Calculated properties

1. AuUSi (P6̄m2): PBE magnetic moment per atom 0.0 μB/atom
2. K2MnCl6 (Fm-3m): a test of r2SCAN+U's magnetic order (no splitting calculated) mean altermagnetic spin-splitting energy calculated with the HSE06 hybrid functional 0.000 eV
3. CuFeGaO4 (C2/c): r2SCAN average volume per atom 10 Å³ per atom
4. LaOBr (P4/nmm): HSE06 formation energy from the elements -3.2 eV per atom
5. Mg₅Tb (P6/mmm), no spin: PBE D_calc 3.13 g/cm^3, density of states at the Fermi level 0.61 per eV per atom
6. IrHfRb₂O₆ (Fm3̄m): r2SCAN magnetic moment per atom 0.0 μB/atom
7. Cs3Rb2Au5 (C2/m): PBE magnetic moment per atom 0.0 μB/atom
8. Hg₂Sm (P6/mmm): r2SCAN (remark: 4f levels left out) computed band gap 0.0 eV